Calculated properties

| Crystal | Case | Theory | Remark | Result |
|---|---|---|---|---|
| Cu(dmap)2 adsorbed on Al-terminated θ-CuAl2(001) precovered with 16.4 H per nm² | 1.83 nm² cell, dmap: 1-dimethylamino-2-propoxide | rev-vdW-DF2 | the surface itself rearranges; a bond is so stretched that an adsorbate may be little more than its pieces; the layer rearranges into a higher form than its reference, and a lower one may exist; an adsorbed state may be short-lived; it may split as it lands; may include a further rebuilding of the surface | ΔΦ_ads -2.02 eV; highest adsorbate normal-mode frequency (harmonic approximation) 3080 cm^-1 |
| Si3H8(ads) → SiH3SiH2(ads) + SiH3(ads) on HfSi(210) (Si termination, cell axes b < c < a) | - | harmonic transition-state theory on rev-vdW-DF2 | this method missed its lab check on barriers | base-10 logarithm of the reactive sticking coefficient at 300 °C 0.0 |
| elementary step Mo(NH)I* → Mo(HI)N* on β-Mo2N(001) with Mo/N termination | - | RPBE//rev-vdW-DF2 | the program warned about an electronic state; a lower path, on which other bonds change too, may exist | intrinsic activation energy of the surface step, from the adsorbed reactant 2.98 eV |
| adsorbate-free W(110) | F atom (in F3W; bonded to W, and to W of the surface; one of 2 alike) of the adsorbed product of the step WF4* → WF3* + F* (earlier: WF6 dissociates at its bond to F, then the fragment gives F to the face), coverage 0.88 per nm² | r2SCAN ΔSCF on r2SCAN+rVV10 geometries | not checked against measurements; the product may have lower forms | F 1s binding energy shift relative to F bonded to W in gas-phase WF6 (work function of the adsorbate-free surface added) -3.86 eV; F 1s BE shift, initial-state part (adsorbate-free surface WF added, reference: F bonded to W in gas-phase WF6) -0.93 eV; electronic relaxation part of the work-function-corrected fluorine 1s XPS shift vs. F attached to W in WF6 vapour (Φ of the adsorbate-free surface added) -2.93 eV |